Simulation summary

HSE06 on r²SCAN+rVV10 geometries run on slab model of the orthorhombic Pca21 Hf0.5Zr0.5O2 (001) surface (free-standing, 6 cation layers), polar axis c, Hf and Zr in alternate planes, with 1 × (O replaced by 2 F) on each face per 26 Å² cell, faces named by its polarization as cut (remark: not checked against measurements; the film left that phase as it relaxed, and what it became depends on the search) finished: excess energy per surface area (mean of both faces, relative to the crystal and free HF and H2O at 0 K) = -0.089 J/m², energy relative to the bulk monoclinic (P21/c) phase and free HF and H2O at 0 K = 42.6 meV per cation, vacuum level at the polarization's positive face minus that at its negative face = -0.16 eV
r²SCAN on r²SCAN+rVV10 geometries run on freestanding (-101)-oriented monoclinic HfO2 (P21/c) thin film with a thickness of 3 cation layers, bare (remark: not checked against measurements; the film left that phase as it relaxed, and what it became depends on the search) finished: excess energy per surface area (mean of both faces, relative to the crystal) = 1.436 J/m², energy relative to the bulk monoclinic (P21/c) phase = 1036.6 meV per cation, magnitude of the difference between its faces' vacuum levels = 0.00 eV